Computed values

[r²SCAN+rVV10] orthorhombic Pb4 S5 Sr1 in Immm, No. 71: b-axis electron effective mass = 0.27 mₑ, me* along a = 0.32 mₑ, me* along c = 1.6 mₑ
[r²SCAN] GdY15O24 in C2: electron effective mass m* along a direction tilted 9° from the reciprocal axis a* = 0.62 mₑ, electron effective mass perpendicular to that direction = 0.61 mₑ
[r²SCAN+rVV10] C6H6BrCuNO4 in P21/c: b-axis electron effective mass = 24 mₑ, conduction-band effective mass at 19° from the a axis = 31 mₑ
[r²SCAN] BaSrSiO4 in P21/m: b-axis electron effective mass = 0.42 mₑ, electron effective mass m* along a direction tilted 8° from the reciprocal axis a* = 0.52 mₑ, electron effective mass me* at 8° from c = 0.63 mₑ
[r²SCAN] rhombohedral Hf1 O6 Sr4 in R-3c, No. 167: mn* parallel to the (001) plane = 7.6 mₑ, me* along c = 0.76 mₑ
[r²SCAN+rVV10] trigonal As2 K1 Na1 Pb2 in P3m1, No. 156: mn* parallel to the (001) plane = 0.23 mₑ, me* along c = 0.43 mₑ
[r²SCAN] tetragonal Ag5 F8 In1 in I-4, No. 82: mn* parallel to the (001) plane = 0.43 mₑ, me* along c = 0.41 mₑ
[r²SCAN+rVV10] orthorhombic Ba2 P2 Zn1 in Ibam, No. 72: me* along c = 0.27 mₑ, b-axis electron effective mass = 0.74 mₑ, me* along a = 0.91 mₑ
[r²SCAN+U] monoclinic Fe2 O13 V4 in P2_1/c, No. 14: electron effective mass me* at 6° from c = 4.3 mₑ, b-axis electron effective mass = 17 mₑ, electron effective mass m* along a direction tilted 6° from the reciprocal axis a* = 31 mₑ
[r²SCAN] MgAl2S4 in Pnma: me* along c = 0.47 mₑ, me* along a = 0.58 mₑ, b-axis electron effective mass = 2.1 mₑ
[r²SCAN+rVV10] tetragonal Br1 I1 Np2 O2 in P4mm, No. 99: mn* parallel to the (001) plane = 1.3 mₑ, me* along c = 3.7 mₑ
[r²SCAN+rVV10] monoclinic Ga4 Mn1 Se8 Zn1 in C2, No. 5: electron effective mass me* at 3° from c = 0.19 mₑ, electron effective mass m* along a direction tilted 3° from the reciprocal axis a* = 0.22 mₑ, b-axis electron effective mass = 0.25 mₑ